The (001) surface of copper manganese selenide Cu$_{4}$MnSe$_{4}$ (space group I$\bar{4}$2m) (d$_{slab}$ = 22.2 Å) was studied in HSE (remark: doubtful: this k-mesh is coarse for a metal), where its E$_{vac}$ − E$_{F}$ equals 4.7 eV.

Within r²SCAN, the (100) surface of Ti2Zn5Si (space group Pbam) (8.2 Å film) is found to have a specific surface energy of 2.0 J/m2.

Within optB88-vdW, GeSSe$_{9}$Sn$_{4}$ (space group Cm) (remark: doubtful) is found to have an electron effective mass m* of 0.38 m_0.

Within HSE, the (100) surface of titanium nitride Ti$_{4}$N$_{3}$ (space group I4/mmm) (d$_{slab}$ = 4.2 Å) is found to have a calculated E$_{gap}$ of 0.0 eV.